{"compound": "orthorhombic IrMnSi", "space_group": "Pnma", "method": "r2SCAN", "enthalpy of formation [eV atom⁻¹]": -0.72}
{"compound": "Ag24RhSb7O32", "space_group": "P1", "method": "r2SCAN", "D_calc [g/cc]": 7.62, "decomposition energy (negative if stable) [meV per atom]": 14, "crystal binding energy relative to isolated atoms [eV atom⁻¹]": 3.58}
{"compound": "monoclinic Lu2SiO5", "space_group": "C2/c", "system": "(100)-oriented surface", "method": "r2SCAN", "semi-local DFT electron affinity (EA) [eV]": 1.55, "ionization potential (semilocal DFT) [eV]": 6.39}
{"compound": "Cd2Ge2As3P", "space_group": "C2", "system": "(20-1) surface", "method": "r²SCAN+rVV10", "surface energy γ [J/m^2]": 0.82}
{"compound": "rhombohedral Sn3Bi2Te6", "space_group": "R-3m", "method": "r²SCAN+rVV10", "enthalpy of formation [eV atom⁻¹]": -0.28}
{"compound": "orthorhombic TiZr5N6", "space_group": "Cmcm", "method": "r2SCAN", "theoretical band-gap energy [eV]": 0.00}
{"compound": "Sr5Al3F19", "space_group": "I4/m", "system": "(110) surface", "method": "r2SCAN", "surface energy γ [J/m^2]": 0.71}
{"compound": "Sc2HfSe4", "space_group": "Cmmm", "system": "(010) surface", "method": "PBEsol", "workfunction [eV]": 4.22}